First-principles data

- CsRbHgF6 (cesium rubidium mercury fluoride) in P3m1, trigonal, neutral interstitial O atom, 27 atoms/cell: N12 density of states within about 0.4 eV of the Fermi energy 0.539 states/eV per atom
- AmOCl in P4/nmm, (100) surface, 7.9 Å film: HSEsol (remark: doubtful) electron affinity 3.16 eV
- SrPd6Si4 in P-6m2, neutral Si-on-Pd antisite (11-fold site), 33-atom cell: HSEsol density of states within about 0.4 eV of the Fermi energy 0.317 states/eV per atom
- Hf2TiGeO8 in Pmmm, neutral O vacancy (next to 1 Hf and 2 Ti), 36-atom cell, from the pure elements: HSE06 (remark: doubtful: it includes the strain energy of another functional's geometry) E_f 5.70 eV
- SrLaAu3 in Cmcm: r2SCAN formation enthalpy -0.85 eV per atom
- Sc2TiSnN (scandium titanium tin nitride) in P4/mmm, tetragonal, substitutional Fe impurity at the Sn site, with 12.5% iron: PBEsol density of states within about 0.4 eV of the Fermi energy 0.752 states/eV per atom, electron spin polarization in an energy window around EF 2.68 %, maximum site-projected spin moment 1.985 μ_B
- IrAsTe in P2_13, cubic, neutral Ir-on-As antisite defect, 48 atoms/cell: r2SCAN mean outward displacement of first-shell atoms from the defect site -0.002 Å, largest atomic shift in the host crystal 0.119 Å
- Mg4CuO5 (magnesium copper oxide) in I4/mmm, tetragonal, (110) surface, 4.2 Å thin film: r2SCAN magnetic moment per atom 0.10 Bohr magnetons per atom
- hexagonal zinc metatitanate, substitutional Ge impurity at the O site, 1 of 24 replaced: r2SCAN0 (remark: doubtful: the cells may differ in a second way, such as a distortion that only some of them made, so their differences needn't come from the stated change) calculated max. energy gap near EF 2.542 eV, calculated energy gap between occupied and unoccupied states 2.542 eV [experiment: undoped ZnTiO3 (R-3): band gap = 3.06 eV]
- Ba2MgAl2As4 (barium magnesium aluminum arsenide) in C2/m, monoclinic, (010) surface, 8.1 Å thin film: HSE06 E_vac − E_VBM 3.66 eV
- KCo2Se2 in I4/mmm: r2SCAN (remark: doubtful: it relaxed to a cell whose proportions differ from the given one's by over 8%) mean atomic volume 20.8 A^3/atom
- Cu2HgGeS3Se in Cm, monoclinic: PBEsol (remark: doubtful: the gap is so narrow that the bands may be crossed or inverted) calculated Eg^dir 0.074 eV